{"formula": "HfTiZr4Ga4", "sg": "P4/m", "xc": "WC", "remark": "doubtful: it includes the strain energy of another functional's geometry", "energy of mixing ΔE_mix (reference states: HfZr2Ga2 and TiZr2Ga2, both in space group P4/mbm) [meV/atom]": 3.829}